Calculated properties

With DFT (PBEsol), we obtain for Ag substituting for Pt in PtCuAl3 (space group P3m1) (under +2% of biaxial strain in the (0001) plane, 1 in 9) (remark: doubtful) an average DOS within approximately ±0.4 eV of the Fermi level of 0.256 states/eV per atom.
With DFT (PBEsol), we obtain for Pt₅PdGe₃ (space group Amm2, #38) an E_f of -0.42 eV/atom.
With DFT (PBEsol), we obtain for BaPbGe2O6 (space group P4/mmm) a unit-cell parameter a of 5.488 Å and a c-axis lattice parameter of 3.880 Å.
Calculations on ordered Mg₀.₅Zn₀.₅Cl₂ (space group C2/m, #12) with PBE+D3(BJ) yield a unit-cell parameter a of 11.92 Å, a lattice parameter b of 3.588 Å, a c-axis lattice parameter of 6.209 Å, a mass per unit volume of 2.940 g/cm3, a mean nearest-neighbor separation of 2.480 Å and a conventional unit cell angle β of 99.97 °.
Calculations on a N(O) center (next to 1 Sb and 1 Ta) in TaK₂SbO₆ (space group P4/mmm, #123) (16.7% N-doped) with HSE06 hybrid DFT (remark: doubtful: the cell's symmetry or starting geometry may have kept it from a lower structure) yield a computed HOMO-LUMO gap of 0.000 eV.
With DFT-LDA, we obtain for LaGeSn (space group I-4m2, #119) an average DOS within approximately ±0.2 eV of the Fermi level of 0.388 states/eV per atom.
With PBE+D3(BJ), we obtain for a two-dimensional crystal of SnZrTe₄ (space group P2/m, #10) (1L) an average DOS within approximately ±0.2 eV of the Fermi level of 0.333 states/eV per atom.
With DFT (PBE), we obtain for a neutral V(O) center (6-fold site) in 6H-perovskite Ru₂Ba₃LiO₉ (30 atoms per supercell) (remark: not the ground state; doubtful) an average DOS within approximately ±0.4 eV of the Fermi level of 0.290 states/eV per atom, a spin polarization around the Fermi energy of 29.38 %, a total magnetic moment per cell of 9.998 μB and a maximum local spin moment of 1.351 μB.
Calculations on CuPt-ordered InP₀.₅As₀.₅ with DFT (PBE) (remark: doubtful: it includes the strain energy of another functional's geometry) yield an E_f of -0.21 eV/atom.
Calculations on VNbZnCdO₇ (space group P1, #1) with PET-OMat-S (machine-learned potential) yield an incompressibility of 75 GPa.
Calculations on a two-dimensional crystal of ordered PbTe₀.₂₅Se₀.₇₅ with DFT (PBEsol) yield a mean nearest-neighbor separation of 2.838 Å, a thickness d from the bottommost to the topmost atom of 3.192 Å, a unit-cell parameter a of 6.215 Å, an average bond length from Se to its 5 closest atoms of 3.044 Å and an average bond length from Te to its 5 closest atoms of 3.109 Å.
Calculations on InBP₂(11-20) (space group R3m, #160) (film 5.4 angstroms in thickness) with DFT (PBEsol) yield a VBM depth below vacuum of 4.29 eV.
With TPSS, we obtain for Sc2InGaO6 (space group R3) an electron effective mass m* of 0.37 m0.
Calculations on ordered NiGe₀.₅Si₀.₅(110) (space group Pmm2, #25) (film 9.0 angstroms in thickness) with DFT (PBEsol) yield a workfunction of 4.75 eV.
Calculations on the (110) surface of Ru2CoPtAl4 (space group P4/mmm) (4.2 Å film) with DFT (PBEsol) yield a mean nearest-neighbor separation of 2.484 Å, a vertical distance between the film's topmost and bottommost nuclei of 2.244 Å and a shortest interatomic distance of 2.386 Å.
Calculations on W₂S₃O₃ (space group Fmmm, #69) with PET-MAD-S 1.6 (machine-learned potential) yield an incompressibility of 158 GPa.
Calculations on HfZrSe4 (space group P21/m) with HSE06@PBE yield a computed E_gap of 0.91 eV.
Calculations on a (100) slab of MnO₂ (~9 Å thick, outermost O replaced by S) with DFT-LDA yield a workfunction of 6.01 eV.
Calculations on the (110) surface of Ti2ZrCN2 (space group I4/mmm) (6.6 Å film) with DFT (PBEsol) yield an average DOS within approximately ±0.2 eV of the Fermi level of 0.284 states/eV per atom.
With PET-OMat-S (machine-learned potential), we obtain for orthorhombic TlI (remark: doubtful: it includes the strain energy of another functional's geometry) an E_f of -0.76 eV/atom. In experiments on TlI (Cmcm), the formation enthalpy is -123.8 kJ/mol (298 K).
Calculations on a two-dimensional crystal of Bi₃SbSeTe₅ (space group Cm, #8) (1L) with rVV10 (remark: doubtful) yield a directionally averaged hole effective mass (harmonic mean) of 0.591 m0.
With DFT (PBE), we obtain for AuCoSi₂(100) (space group Pmn2₁, #31) (film 7.0 angstroms in thickness) a mean nearest-neighbor separation of 2.292 Å, a vertical distance between the film's topmost and bottommost nuclei of 5.875 Å and a shortest interatomic distance of 2.182 Å.
With DFT (PBEsol), we obtain for In₃P₂As(11-20) (space group P3m1, #156) (film 4.2 angstroms in thickness) a specific surface energy of 0.52 J/m2.
Calculations on Rh₃W(0001) (space group P6₃/mmc, #194) (film 10.8 angstroms in thickness) with DFT (PBE) yield a specific surface energy of 2.56 J/m2.